Computed values

When CdHgSe2 (11-20) in P3m1, #156 (film thickness 8.7 Å) is calculated with DFT (PBE), the IP is 5.59 eV.

We ran DFT (PBEsol) on wurtzite aluminum antimonide (11-20) (film thickness 13.1 Å) and found that its theoretical energy band gap is 1.02 eV. Measurements on bulk AlSb (sphalerite, F-43m) find a band gap of 1.6 eV (298 K).

When CNZr2 in P4/mmm, #123 is calculated with DFT (PBE), the D(E) averaged from about 0.4 eV below to about 0.4 eV above E_F is 0.253 states/eV per atom, the modulus of rigidity (Hill average) is 174.1 GPa, the VRH-averaged elastic modulus E is 419.9 GPa and the alloy formation enthalpy from the Fm-3m parent compounds ZrN and ZrC is -48.55 meV per atom.

When neutral H at an interstitial site in germanium monosulfide in R3m, #160 (supercell of 32 atoms) is calculated with DFT (PBEsol), the maximum displacement of a host atom from its unrelaxed position is 0.341 angstrom.

We ran DFT-LDA on the (0 1 0) face of baddeleyite (zirconia) (film thickness 7.9 Å) (remark: doubtful: it includes the strain energy of another functional's geometry) and found that its surface energy γ is 2.63 J m⁻². As measured, ZrO2 (monoclinic, P21/c) has a mean surface energy of 3.4 J/m² (surface enthalpy, anhydrous surface, averaged over facets, calorimetry on nanoparticles).

When a neutral Sn vacancy in cubic niobium-tin (Sn-rich limit, 32-atom supercell) is calculated with SevenNet-0 (machine-learned potential), the defect formation enthalpy ΔH_f is 3.63 eV.

We ran HSE06@PBE on HfS4Zr (1 0 0) in I-4m2, #119 (film thickness 10.1 Å) and found that its EA is 4.67 eV.

We ran PBE+U on magnesium metavanadate (0 1 0) in C2/m, #12 (film thickness 3.5 Å) and found that its IP is 7.13 eV.

We ran DFT (PBEsol) on Ba2PbAs2O8 in P1 and found that its electron effective mass is 0.39 mₑ.

When C5Hf2Nb2Ta in C2/m, #12 is calculated with rev-vdW-DF2, the D(E) averaged from about 0.4 eV below to about 0.4 eV above E_F is 0.295 states/eV per atom.

When Cu2S2Tl (1 0 1) in I4/mmm, #139 (film thickness 3.6 Å) is calculated with DFT (PBEsol), the average nearest-neighbor distance ⟨d_NN⟩ is 2.348 angstrom, the slab thickness between the outermost nuclei is 2.320 angstrom and the minimum interatomic distance is 2.165 angstrom.

When a neutral As vacancy in AlAsGa3P3 in R3m, #160 (32-atom cell, chemical potentials of the pure elements) is calculated with revTPSS (remark: doubtful: it includes the strain energy of another functional's geometry), the defect formation enthalpy ΔH_f is 3.54 eV.

When Ga4In2PSb5 in Pm, #6 is calculated with r²SCAN+SOC, the D(E) averaged from about 0.4 eV below to about 0.4 eV above E_F is 0.056 states/eV per atom.

We ran DFT (PBE) on Al5CoNi4 (1 1 0) in P4/m, #83 (film thickness 18.3 Å) and found that its workfunction is 4.26 eV.

When W substituting for Mo (site 1 of 2) in TaNbMo2P4 in Amm2 (1 in 6) is calculated with DFT (PBE) (remark: doubtful: it relaxed to a cell whose proportions differ from the given one's by over 8%), the D(E) averaged from about 0.4 eV below to about 0.4 eV above E_F is 0.430 states/eV per atom.

We ran r²SCAN+D3(BJ) on a substitutional Ta impurity at the Hf site in HfNbS4 in P-3m1, #164 (1 in every 4 substituted) and found that its lattice parameter a is 3.464 angstrom, its length of lattice vector c is 11.72 angstrom, its average of the 6 shortest interatomic distances from the doping site is 2.460 angstrom and its ΔV_atom/V_atom is -2.043 %.